Computed values

At the r²SCAN+rVV10 level, the etch step (*NH)SiF2(CH3) + H2O(g) → *NH2 + SiF2(CH3)(OH)(g) (H2O breaking the last Si-N back bond) on α-cristobalite SiO2(101) slab terminated by 4.9 single Si–OH groups per nm² of surface (simulation cell of 1.63 nm²) shows a vacuum-referenced highest occupied eigenvalue of the slab prior to the step of -7.23 eV, a lowest unoccupied orbital energy of the initial slab on the absolute vacuum scale of -1.21 eV and a change in the slab's outward dipole per simulation cell on going from the unreacted surface to the saddle point of -0.28 e Å. According to r²SCAN+rVV10, the reaction N-H* + N-ZnEt* → (N)2Zn* + C2H6 (later ligand exchange; following N-H* + ZnEt2 → N-ZnEt* + C2H6; the grafted Zn is bonded to one N and one NH2 of the surface) on NH2/NH-terminated β-Si3N4(0001) (6.0 and 6.0 nm⁻², respectively) (in-plane supercell area of 1.50 nm²) has a position of the slab's highest filled level on the vacuum scale prior to the reaction step of -4.45 eV, a position of the initial slab's lowest empty electronic state relative to E_vac of -0.74 eV and a μz(TS) − μz(initial surface) per cell with z pointing out of the surface of 0.16 e Å. At the r²SCAN+rVV10 level, the etch step (*Ge)(*GeH)2GeH + H2(g) → (*GeH)2GeH2 + *GeH (H2 breaking the Ge-Ge back bond) on H/Ge(110) at a coverage of one H on every top-layer Ge atom (simulation cell of 1.36 nm²) (remark: its k-points omit Γ, so the gap may be too wide) shows a vacuum-referenced highest occupied eigenvalue of the slab prior to the step of -4.97 eV and a lowest unoccupied orbital energy of the initial slab on the absolute vacuum scale of -2.84 eV. According to r²SCAN+rVV10, the etch step (*Si)GeCl3 → *SiCl + GeCl2(g) (GeCl2 leaving; once the site has reacted with 2 HCl) on dimerized Si0.5Ge0.5(100)-(2×1) with all dimer atoms singly capped by chlorine (Ge–Cl = 2.15/2.15/2.15 Å and Ge–Si = 2.43 Å at the reacting Ge before scission of its 2.15 and 2.43 Å bonds, 1.22 nm² supercell) (remark: includes the strain of a crowded layer; its k-points omit Γ, so the gap may be too wide; may include the relief of strain in an etched pit; one random arrangement of the alloy) has a vacuum-referenced energy of the slab's highest occupied state after reaction and desorption of any volatile product of -6.25 eV and a lowest unoccupied energy level of the slab relative to vacuum after the reaction step and removal of any gaseous product of -4.64 eV. At the r²SCAN+rVV10 level, the reaction O-H* + SnMe(NMe2)3 → O-SnMe(NMe2)2* + HNMe2 (first ligand exchange) on hydroxylated α-Al2O3(0001), with 15.3 bridging OH per nm² (1.37 nm² cell) shows a position of the slab's highest filled level on the vacuum scale prior to the reaction step of -5.57 eV, a position of the initial slab's lowest empty electronic state relative to E_vac of -0.60 eV and a μz(TS) − μz(initial surface) per cell with z pointing out of the surface of -0.17 e Å. At the r²SCAN+rVV10 level, the etch step (*Si)(*SiH)2Si• + F2(g) → (*Si)(*SiH)2SiF + F(g) (the dangling bond taking F from F2) on H/Si(110) at a coverage of one H on every top-layer Si atom (simulation cell of 1.25 nm²) (remark: its k-points omit Γ, so the gap may be too wide) shows a vacuum-referenced highest occupied eigenvalue of the slab prior to the step of -5.07 eV and a lowest unoccupied orbital energy of the initial slab on the absolute vacuum scale of -3.87 eV.